Simulation summary

| Crystal | Symmetry | Case | Theory | Remark | Result | experimental value |
|---|---|---|---|---|---|---|
| Co3Pt2Al | P2/m | - | MACE-MPA-0 (machine-learned potential) | - | formation enthalpy -0.25 eV/atom | - |
| Cs3KPt2C4 | P3m1 | - | r2SCAN meta-GGA | doubtful: it includes the strain energy of another functional's geometry | ΔH_mix relative to Cs2PtC2 (P-3m1) and K2PtC2 (P-3m1) 16.96 meV per atom | - |
| In2GaAlO6 | R3 | neutral Al-on-Ga antisite, 40-atom cell, from the pure elements | DFT (PBE) | - | formation energy E_f -2.69 eV | - |
| 3R-gallium selenide | - | 2D form, 2-layer stack | PBE+D3(BJ) | - | electron affinity χ 3.95 eV | GaSe (phase not stated): electron affinity 3.35 eV |
| Pb4S3Se | R-3m | - | DFT (PBE) | doubtful: it includes the strain energy of another functional's geometry | formation enthalpy -0.55 eV/atom | - |
| silica | - | (0001)-oriented slab, roughly 7 Å in thickness, outermost O sites occupied by S | PBE+D3(BJ) | - | electron affinity χ 4.21 eV | - |
| Al2SbAs | P-4m2 | Sn atom occupying an Al lattice site (Sn(Al)), substitution level 1/16 | PET-OMAD-S (machine-learned potential) | - | substitutional energy 0.67 eV | - |
| Sn4GeCSi10 | Pm | - | SCAN | doubtful: it includes the strain energy of another functional's geometry | formation enthalpy 0.24 eV/atom | - |
| rock-salt ZrC | Fm-3m | (001) surface, 7.1 Å film | DFT (PBE) | - | work function 3.82 eV | ZrC (Fm-3m): work function 3.8 eV |
| AlGa3N4 | P3m1 | neutral N-site vacancy (V(N)) (site 3 of 4), 32-site supercell, all Δμ = 0 relative to the elemental phases | r2SCAN meta-GGA | - | formation energy E_f 4.03 eV | - |
| HfSnS2Se2 | Pm | 2D form, 2-layer stack | PBE+D3(BJ) | doubtful | work function 5.81 eV | - |
| TaSiC2 | R3m | - | DFT (PBEsol) | - | unit cell dimension a 3.190 Å; cell length c 16.57 Å; mass density 7.950 g/cm^3; average nearest-neighbour interatomic distance 1.956 Å; shortest interatomic distance 1.917 Å | - |
| (010)-oriented ZrTiN2 surface | C2/m | slab thickness = 14.0 Å | DFT (PBEsol) | - | E_surf 2.73 J/m^2 | - |
| (110)-oriented Sn3Si surface | I-42d | slab thickness = 8.4 Å | DFT (PBEsol) | - | work function 4.26 eV | - |
| La10Sn6ICl | P-31m | - | WC | doubtful: it includes the strain energy of another functional's geometry | ΔH_mix relative to La5Sn3I (P63/mcm) and La5Sn3Cl (P63/mcm) 3.447 meV per atom | - |
| WMoN2 | P3m1 | S substituting for N (site 3 of 4), under -1.6% of biaxial strain in the (0001) plane, 6.25% S | DFT (PBE) | - | unit cell dimension a 2.812 Å; cell length c 11.84 Å; average distance from the dopant site to its 6 nearest neighbors 2.306 Å; change in cell volume per atom 1.761 % | - |
| (0001)-oriented rhenium surface | P63/mmc | slab thickness = 11.2 Å | DFT (PBE) | - | average nearest-neighbour interatomic distance 2.688 Å; slab thickness between the outermost nuclei 8.826 Å; shortest interatomic distance 2.666 Å | - |
| ZrSiO | P4/nmm | neutral Si vacancy, 24-atom cell, from the pure elements | DFT (PBE) | doubtful: it includes the strain energy of another functional's geometry | formation energy E_f 0.90 eV | - |
| AgCu2Sn | Pmn21 | - | PET-OMAD-S (machine-learned potential) | - | wavenumber of the lowest-lying optical phonon at the Brillouin zone centre (negative if imaginary) 55.17 1/cm | - |
| Sn3ZnO4 | Pmm2 | sheet, 2 layers | r2SCAN+D3(BJ) | doubtful | electron affinity χ 2.70 eV | - |
| (001)-oriented alpha-tungsten disilicide surface | - | slab thickness = 15.6 Å | SevenNet-0 (machine-learned potential) | - | E_surf 1.13 J/m^2 | - |
| TiNbSi4 | F222 | Zr substituting for Ti, 16.7% Zr | DFT-LDA | - | unit cell dimension a 4.784 Å; unit cell dimension b 8.233 Å; cell length c 8.548 Å; average distance from the dopant site to its 14 nearest neighbors 2.859 Å; change in cell volume per atom 1.384 % | - |
| WGeSi | Cmcm | - | RPBE | doubtful: it includes the strain energy of another functional's geometry | formation enthalpy -0.07 eV/atom | - |
| (11-20)-oriented B2NP surface | R3m | slab thickness = 5.8 Å | HSE06 hybrid DFT | - | calculated E_gap 2.08 eV | - |